Calculated properties

crystal, case, functional, remark, result
amorphous SiO2 with 4.1 × 10¹⁴ OH groups/cm², "reaction O-H* + SiH3Me → O-SiH2Me* + H2 (first ligand exchange), 1.45 nm² cell", RPBE//r2SCAN+rVV10, not checked against measurements; one patch of a glass that a learned potential made, "E(pre-reaction complex) − E(surface) − E(gas-phase reactant) 0.12 eV; reaction energy after byproduct desorption, relative to the separated reactants -0.52 eV; reaction energy at the best site found, after byproduct desorption and relative to the separated reactants -0.69 eV; E(adsorbed products before desorption) − E(separated reactants) -0.50 eV; E_des of the gas-phase product -0.02 eV"
Si(100)-(2×1):F with one F per dimer atom, "etch step F2(g) → F (on a further Si and a further Si) + F (on the site's own Si), with the surface's Si-Si parted (the first reaction of F2 near the Si-Si dimer bond of (*Si)2(*SiF)SiF; biaxially strained by +2%), 1.23 nm² cell", rev-vdW-DF2//r2SCAN+rVV10, not checked against measurements, E_ads = E(surface + reactant) − E(surface) − E(reactant) -0.10 eV; energy of reaction (infinitely separated reactants to product) -6.41 eV
H-saturated Si(001)-(2×1) surface, "reaction GeH3SiH3(g) + H* → GeH3* + SiH4(g) (exchange with a surface group; the molecule's Ge atom gives one of its own H atoms to the leaving group, and takes the surface's) at a surface Ge atom next to Ge, 2.36 nm² cell", HSE06-D3(BJ)//r2SCAN+rVV10 with a ωB97M-V cluster correction, not checked against measurements, "E(pre-reaction complex) − E(surface) − E(gas-phase reactant) -0.50 eV; reaction energy after byproduct desorption, relative to the separated reactants -0.51 eV; E(adsorbed products before desorption) − E(separated reactants) -0.71 eV; E_des of the gas-phase product 0.21 eV"